Ba1 O4 Pb1 Sn1 (Cmcm) by r²SCAN (remark: without LO-TO splitting) => highest zone-center phonon 743 cm-1
Ca1 Ge4 Ir4 Sr1 (Cmmm), +1% biaxial strain parallel to (001) by GGA-PBEsol (remark: without LO-TO splitting) => highest zone-center phonon 260 cm-1
Cs4 P2 Zn1 (R-3m) by HSE => highest zone-centre vibration of the computed cell 402.3 cm⁻¹
ZnGa2S4 (C2/m) by PET-OMat-S (machine-learned potential) (remark: doubtful: it includes the strain energy of another functional's geometry) => formation energy -0.6 eV/atom